Compound, Space group, Case, Functional, Electron affinity [eV]
ordered Ge0.5Si0.5O2, #65, "(100) face, 12.1 Å film", HSE06@PBE, 4.65
lithium niobite (LiNbO2), -, "(11-20) face, 5.8 Å film", PBE, 2.40